Simulation summary

Q: What does r2SCAN meta-GGA give for the neutral O interstitial in AuAg14Bi [Amm2, No. 38] (32-atom cell, from the pure elements)?
A: The defect formation energy is 0.01 eV.